- initially clean MgO(100) with 0.7 adsorbed HF molecules per nm², 1.41 nm² supercell: r2SCAN+rVV10 (remark: from a provisional projection) baseline mean ICOHP per surviving O–Mg back bond, prior to modification, surface O that goes on to bond 1 added H -1.44 eV, mean ICOHP of the intact O–Mg back bonds after modification, for surface O bonded to 1 added H -0.98 eV